Calculated properties

N$_{3}$P$_{2}$Sc$_{5}$ in R$\bar{3}$m, no. 166 by PET-OMat-S (machine-learned potential) -> c$_{44}$ 112.8 GPa
laffittite (AgAsHgS$_{3}$) by DFT (PBE) -> m$_{e}$* 0.54 m_e
HfTi3Si4 in Pm, +3% uniaxial strain along [010] by DFT (PBE) -> a 5.061 Å, b 3.791 Å, unit-cell parameter c 6.556 Å, density 5.735 g/cc, mean nearest-neighbor separation 2.535 Å, d$_{min}$(Si–first shell) 2.444 Å
CoNi3Si8 in C2/m, +1.5% uniaxial strain along [010] by PET-MAD-S 1.6 (machine-learned potential) -> atomic volume 12.8 A^3/atom
Mo$_{2}$STe$_{3}$ in P$\bar{3}$m1, no. 164 by rev-vdW-DF2 (remark: doubtful: the gap is so narrow that the bands may be crossed or inverted) -> calculated VBM–CBM gap 0.02 eV
Se$_{2}$Te$_{2}$TiZr, sheet, in the unit cell of HfZrSe$_{2}$Te$_{2}$ by BLYP (remark: doubtful) -> density of states within about 0.2 eV of the Fermi energy 0.176 states/eV per atom
Ba2ZrTiO6 in Fm-3m, +3% uniaxial strain along [001] by rigid-ion Morse (force field) -> energy relative to the unstrained structure 6.253 meV atom⁻¹, σ (uniaxial, tension positive) 4.644 GPa
HfSSe in P3m1 by PBE+SOC -> calculated VBM–CBM gap 0.37 eV
ScTaO4 in Cmc21, +1.5% uniaxial strain along [010] by DFT (PBEsol) -> calculated minimum vertical band gap 3.211 eV
Cd$_{3}$SeTe$_{2}$ in Imm2, no. 44, +1.5% (001) biaxial strain by DFT (PBEsol) -> longest Se bond length in the first coordination shell 2.682 Å, relative change in the (001) interplanar spacing -2.137 %
NbO$_{5}$Ta in Pm, no. 6, -2.25% [100] uniaxial strain, lateral dimensions fixed by GLLB-SC (remark: doubtful) -> hole effective mass (harmonic mean over directions) 1.990 m_e
Ba$_{3}$CdF$_{8}$ in Pm$\bar{3}$m, no. 221 by PBE+D3(BJ) -> m$_{e}$* 0.57 m_e